DFT results

formula, space group, system, theory, remark, result, experiment
Pt7Sn, Fm-3m, "palladium on the platinum site (next to 12 Pt), 1 in 28", r2SCAN meta-GGA, -, substitutional energy -0.1 eV, -
Pd5Au2Cu, Pbam, "neutral palladium-site vacancy (site 1 of 3), 32-atom cell, from the pure elements", DFT (PBEsol), -, energy of formation 1.4 eV, -
Sr2Zn6Ga3, P-62m, "(10-10) facet, 6.7 Å film", r2SCAN+D3(BJ)-ATM, -, work function φ 3.4 eV, -
IrPdGe2, Pmn2_1, -, PET-OMAD-S (machine-learned potential), -, volume per atom 16 Å^3/atom, -
HfPdSi, Pnma, "niobium on the hafnium site, 1 in 8", GAM, -, substitutional energy 0.6 eV, -
NbV5W4, P4/mmm, "(101) surface, 12.0 Å film", r2SCAN+SOC, -, DOS near EF (about ±0.2 eV) 0.884 states/eV per atom, -
Ca2LaCu, P4mm, -, WC, -, DOS near EF (about ±0.4 eV) 1.141 states/eV per atom, -
ZnTiO3, Cmc2_1, -, HSE06 hybrid DFT, -, calculated bandgap 4.1 eV, ZnTiO3 (R-3): band gap 3.1 eV
Ag2Sn2SiGeSe8, C2, -, HSE06 hybrid DFT, -, DOS near EF (about ±0.4 eV) 0.354 states/eV per atom, -
Hf6GaBi2, P-62m, -, HSE06 hybrid DFT, doubtful: it includes the strain energy of another functional's geometry, ΔHf -0.4 eV atom⁻¹, -
MgRuAs, Pnma, -, r2SCAN+D3(BJ)-ATM, -, DOS near EF (about ±0.4 eV) 0.418 states/eV per atom, -
BeAg2GeSe4, I-4, "bismuth on the selenium site, 1 in 16", r2SCAN+D3(BJ)-ATM, doubtful: it includes the strain energy of another functional's geometry, substitutional energy 2.1 eV, -
In4PAs2Sb, P-4m2, "Se substituting for P, 1 in 4", PBEsol+D3(BJ), doubtful: it includes the strain energy of another functional's geometry, substitutional energy -0.2 eV, -
Mg2Hf2Pt3, R-3m, "(10-11) surface, 3.9 Å film", DFT (PBEsol), -, work function φ 3.3 eV, -
wurtzite CdSe, P6_3mc, "calcium on the cadmium site, 1 in 18", r2SCAN meta-GGA, -, cell parameter a 4.366 Å; unit-cell edge length c 7.109 Å; average distance from the dopant site to its 4 nearest neighbors 2.809 Å; volume change per atom 1.153 %, -
Mo2V2S3Te5, P3m1, "neutral tellurium-site vacancy (site 5 of 5), 36-atom cell, from the pure elements", rVV10, -, energy of formation 0.5 eV, -
Ge5S2SeTe2, Cm, "(0 1 0) facet, 5.9 Å film", r2SCAN meta-GGA, -, electron affinity 4.6 eV, -
Ta3Mo, P4/nmm, "(1 0 0) facet, 9.7 Å film", HSE12s, -, DOS near EF (about ±0.2 eV) 0.909 states/eV per atom, -
Fe3Co4NiB4, Cmm2, "silver on the iron site (next to 4 B, 8 Co, 1 Fe and 2 Ni), 1 in 9", PET-OMat-S (machine-learned potential), -, substitutional energy 2.5 eV, -
MgNi2IrO6, R3, -, DFT (PBEsol), -, DOS near EF (about ±0.4 eV) 0.561 states/eV per atom; spin polarization P close to the Fermi level 21.26 %; largest on-site spin moment 0.673 Bohr magnetons, -
BaMoO4, P2_1/m, "(1 0 0) facet, 13.8 Å film", DFT (PBEsol), -, calculated Eg^dir 4.100 eV, "bulk BaMoO4 (scheelite, I41/a): optical gap 4.5 eV (powder, ball-milled 5 h at 500 rpm, crystallite size 24 nm, UV-Vis absorption)"
Sc4Sb2AsTe, P2/m, -, r2SCAN meta-GGA, -, DOS near EF (about ±0.4 eV) 0.339 states/eV per atom, -
HPbOI, Pnma, "(0 1 0) facet, 4.2 Å film", sX-LDA, -, valence band maximum below the vacuum level 5.9 eV, -
Sr2LuBiO6, R-3, -, DFT (PBEsol), -, calculated HOMO-LUMO gap 1.867 eV, -
ZnInNO, Pmc2_1, "neutral indium-site vacancy, 32-atom cell", HISS, -, calculated widest gap in the density of states around EF 1.355 eV; calculated HOMO-LUMO gap 0.376 eV; net spin magnetisation per cell 3 Bohr magnetons; largest on-site spin moment 0.794 Bohr magnetons, -
Ba6IrO2, C2/m, "(0 1 0) facet, 4.4 Å film", HSE06 hybrid DFT, -, work function φ 2.2 eV, -
Ge4SeTe3, Cm, "As substituting for Te (site 2 of 2), 1 in 9", r2SCAN meta-GGA, -, substitutional energy 0.5 eV, -
Pt5PdZn4, P4/mmm, "(110) surface, 7.9 Å film", DFT (PBEsol), -, surface energy γ 1.9 J m-2, -
Ta5Sn, -, "(010) film, about 14 Å thick ({110} on the underlying cubic axes), with Nb for the outermost Ta", DFT (PBEsol), -, work function φ 4.8 eV, -
Na4Li4HfSnO8, P-1, -, DFT (PBEsol), doubtful: it relaxed to a cell whose proportions differ from the given one's by over 8%, maximum zone-centre phonon frequency ω_max of the modelled cell 638.9 cm-1; median photon energy hν for optical transitions 8.056 eV; ΔH_mix relative to Na2Li2HfO4 (C2/m) and Na2Li2SnO4 (C2/m) 8.866 meV/atom, -
TaPdNiTe3, P2_1/m, "sheet, 1 layer", DFT-LDA, -, calculated bandgap 0.0 eV, -
NaLa2IrO6, P21/c, "neutral O vacancy (site 3 of 3), 40-atom cell, from the pure elements", r2SCAN+D3(BJ), doubtful: it includes the strain energy of another functional's geometry, energy of formation 4.1 eV, -